First-principles data

| crystal | case | method | remark | result |
|---|---|---|---|---|
| amorphous In-Ga-Zn oxide (In:Ga:Zn = 3:1:2) | O atom (neighbours Zn at 2.02 Å (which has 4 O), Ga at 2.10 Å (5 O), In at 2.22 Å (6 O), In at 2.24 Å (6 O)), defect-free, quenched sample 2, 1 eV broadening, energy scale calibrated to ZnO's measured peak | r²SCAN with a full core hole | not checked against measurements; a learned potential made the glass | O K-edge absorption intensity at the top of peak 1 of 3 (as a cross section) 1.06 Mb; O K-edge absorption cross section at the 2nd of 3 peaks 0.86 Mb; O K-edge XANES peak cross-section (peak 3 of 3) 0.69 Mb |
| amorphous In-Ga-Zn oxide (In:Ga:Zn = 1:3:2) | O atom (neighbours Ga at 1.91 Å (which has 5 O), Zn at 1.94 Å (4 O), In at 2.02 Å (5 O)), defect-free, quenched sample 1, 1 eV broadening, energy scale calibrated to ZnO's measured peak | r²SCAN with a full core hole | not checked against measurements; a learned potential made the glass | O K-edge absorption intensity at the top of peak 1 of 2 (as a cross section) 0.81 Mb; O K-edge absorption cross section at the 2nd of 2 peaks 0.84 Mb |
| a-In–Ga–Zn–O with cation ratio In:Ga:Zn = 1:1:4 | mean spectrum of 8 random O atoms, pristine, quenched model 4, 1 eV broadening, energies calibrated against the measured ZnO peak | r²SCAN with a full core hole | not checked against measurements; a learned potential made the glass | O K-edge absorption intensity at the top of peak 1 of 2 (as a cross section) 0.92 Mb; O K-edge absorption cross section at the 2nd of 2 peaks 0.91 Mb |
| amorphous InGaZnO4 of low density (5.53 g/cm³) | O atom (neighbours Ga at 1.85 Å (which has 4 O), Zn at 1.87 Å (3 O), Zn at 1.97 Å (4 O)), defect-free, quenched sample 3, 1 eV broadening, energy scale calibrated to ZnO's measured peak | LAK with a full core hole on r²SCAN geometries | not checked against measurements; a learned potential made the glass | O K-edge absorption intensity at the top of peak 1 of 3 (as a cross section) 1.17 Mb; O K-edge absorption cross section at the 2nd of 3 peaks 0.66 Mb; O K-edge XANES peak cross-section (peak 3 of 3) 0.51 Mb |
| a-In–Ga–Zn–O with cation ratio In:Ga:Zn = 1:3:6 | O atom (neighbours Ga at 1.76 Å (which has 3 O), In at 2.08 Å (5 O), Zn at 2.11 Å (4 O); 3.23 Å from the defect) at an O vacancy (charge +2; the missing O was bonded to 2 Ga and 2 Zn; nearest metals Zn at 2.4 Å, Ga at 2.4 Å, Zn at 2.5 Å, Ga at 3.0 Å and Zn at 3.1 Å), spectrum broadened by 1 eV, photon energies calibrated using the experimental ZnO peak | LAK with a full core hole on r²SCAN geometries | not checked against measurements; a learned potential made the glass | O K-edge absorption intensity at the top of peak 1 of 4 (as a cross section) 0.89 Mb; O K-edge absorption cross section at the 2nd of 4 peaks 0.77 Mb; O K-edge XANES peak cross-section (peak 3 of 4) 0.62 Mb; σ_peak (O K-edge, peak 4 of 4) 0.44 Mb |
| amorphous In-Ga-Zn oxide (In:Ga:Zn = 2:1:2) | O atom (neighbours Zn at 1.97 Å (which has 4 O), Zn at 2.04 Å (5 O), In at 2.11 Å (5 O), In at 2.18 Å (6 O)), defect-free, quenched sample 4, 1 eV broadening, energy scale calibrated to ZnO's measured peak | LAK with a full core hole on r²SCAN geometries | not checked against measurements; a learned potential made the glass | O K-edge absorption intensity at the top of peak 1 of 3 (as a cross section) 1.20 Mb; O K-edge absorption cross section at the 2nd of 3 peaks 0.83 Mb; O K-edge XANES peak cross-section (peak 3 of 3) 0.49 Mb |
| a-In–Ga–Zn–O with cation ratio In:Ga:Zn = 1:2:1 | O atom (neighbours Zn at 1.96 Å (which has 4 O), In at 2.10 Å (5 O), Ga at 2.14 Å (5 O), In at 2.16 Å (6 O)), pristine, quenched model 2, 1 eV broadening, energies calibrated against the measured ZnO peak | r²SCAN with a full core hole | not checked against measurements; a learned potential made the glass | O K-edge absorption intensity at the top of peak 1 of 2 (as a cross section) 0.99 Mb; O K-edge absorption cross section at the 2nd of 2 peaks 0.88 Mb |
| a-In–Ga–Zn–O with cation ratio In:Ga:Zn = 4:1:1 | O atom (of a hydroxyl; neighbours Zn at 1.99 Å (which has 5 O), Ga at 2.07 Å (5 O), In at 2.24 Å (6 O); H at 1.025 Å; 1.03 Å from the defect) at interstitial H (charge +1; as a hydroxyl; nearest metals Zn at 2.3 Å, In at 2.6 Å, Ga at 2.7 Å, In at 2.7 Å and In at 2.9 Å), spectrum broadened by 1 eV, photon energies calibrated using the experimental ZnO peak | r²SCAN with a full core hole | not checked against measurements; a learned potential made the glass; includes a lasting rearrangement of the glass | O K-edge absorption intensity at the top of peak 1 of 2 (as a cross section) 0.63 Mb; O K-edge absorption cross section at the 2nd of 2 peaks 1.29 Mb |
| a-In–Ga–Zn–O with cation ratio In:Ga:Zn = 1:1:2 | O atom (neighbours Zn at 1.85 Å (which has 3 O), Zn at 2.01 Å (4 O), Zn at 2.02 Å (4 O), In at 2.24 Å (6 O)), pristine, quenched model 1, 1 eV broadening, energies calibrated against the measured ZnO peak | r²SCAN with half a core hole | not checked against measurements; a learned potential made the glass | O K-edge absorption intensity at the top of peak 1 of 3 (as a cross section) 1.00 Mb; O K-edge absorption cross section at the 2nd of 3 peaks 0.85 Mb; O K-edge XANES peak cross-section (peak 3 of 3) 0.91 Mb |
| amorphous In-Ga-Zn oxide (In:Ga:Zn = 5:1:6) | O atom (neighbours Zn at 1.94 Å (which has 4 O), In at 2.16 Å (6 O), In at 2.20 Å (5 O)), defect-free, quenched sample 1, 1 eV broadening, energy scale calibrated to ZnO's measured peak | LAK with a full core hole on r²SCAN geometries | not checked against measurements; a learned potential made the glass | O K-edge absorption intensity at the top of peak 1 of 5 (as a cross section) 0.98 Mb; O K-edge absorption cross section at the 2nd of 5 peaks 0.59 Mb; O K-edge XANES peak cross-section (peak 3 of 5) 0.60 Mb; σ_peak (O K-edge, peak 4 of 5) 0.45 Mb; σ_peak (O K-edge, peak 5 of 5) 0.37 Mb |
| a-In–Ga–Zn–O with cation ratio In:Ga:Zn = 5:1:3 | O atom (neighbours Zn at 1.98 Å (which has 6 O), In at 2.07 Å (6 O), In at 2.11 Å (6 O)), pristine, quenched model 1, 1 eV broadening, energies calibrated against the measured ZnO peak | LAK with a full core hole on r²SCAN geometries | not checked against measurements; a learned potential made the glass | O K-edge absorption intensity at the top of peak 1 of 4 (as a cross section) 0.89 Mb; O K-edge absorption cross section at the 2nd of 4 peaks 0.64 Mb; O K-edge XANES peak cross-section (peak 3 of 4) 0.64 Mb; σ_peak (O K-edge, peak 4 of 4) 0.54 Mb |
| a-InGaO (In:Ga = 3:1) | O atom (neighbours Ga at 1.85 Å (which has 4 O), In at 2.11 Å (6 O), In at 2.20 Å (6 O)), pristine, quenched model 3, 1 eV broadening, energies calibrated against the measured ZnO peak | r²SCAN with a full core hole | not checked against measurements; a learned potential made the glass | O K-edge absorption intensity at the top of peak 1 of 3 (as a cross section) 1.10 Mb; O K-edge absorption cross section at the 2nd of 3 peaks 0.69 Mb; O K-edge XANES peak cross-section (peak 3 of 3) 0.71 Mb |